1. rhombohedral AgScSeS (R3m): v2-sregTM hole mass (harmonic mean over directions) 0.334 m_e
2. cubic perovskite TlMnCl₃ (Pm3̄m): DFT-HSE06 largest spin moment on one atom 4.528 μB [experimental value: TlMnCl3 (phase not stated): ordered moment 4.7 μB (for Mn, 4.2 K, neutron diffraction)]
3. LaAu2Li2 (I4/mmm), +1.6% biaxial strain in the (001) plane, other dimensions held: AM05 density of states within about 0.2 eV of the Fermi level 0.476 states/eV per atom, energy relative to the unstrained cell 4.573 meV/atom, mean in-plane stress, positive in tension 2.159 GPa
4. tetragonal NiPtCuAl₅ (P4mm): OFR2 (remark: doubtful: it includes the strain energy of another functional's geometry) formation energy -0.44 eV/atom
5. orthorhombic Ca₂AuC (Cmcm): PET-MAD-S 1.6 (machine-learned potential) volume 20.9 Å³/atom
6. Ru3Ni2Al5 (P2/m), +0.75% biaxial strain in the (001) plane: DFT-r2SCAN lattice constant a 6.521 Å, lattice constant b 3.045 Å, lattice constant c 6.458 Å, density 7.193 g/cm³, mean distance to the nearest neighbour 2.511 Å, shortest distance from Ni to its first shell of neighbours 2.509 Å
7. MoF6 (Im-3m), at 6 GPa: evGW0@r2SCAN calculated band gap 8.75 eV
8. orthorhombic Re₁₃Fe₃ (Amm2): vdW-DF2 (remark: doubtful: it includes the strain energy of another functional's geometry) formation energy 0.21 eV/atom